Computed values

[DD-PBE0 on HSE06 geometries] monoclinic HfO2 [P21/c], F on O's site next to interstitial F, charge +1, spin 1/2, on the O site with 3 Hf at a mean 2.08 Å, about C1 symmetry, nucleus: Hf with 7 O at 2.05 to 2.24 Å, 3.06 Å from the atom with the most spin (remark: a lower, rearranged state exists; the isotropic part lacks core polarization): ¹⁷⁷Hf isotropic hyperfine parameter a_iso = -6.22 MHz, dipolar ¹⁷⁷Hf hyperfine coupling constant T (A∥ = a_iso + 2T) = -0.18 MHz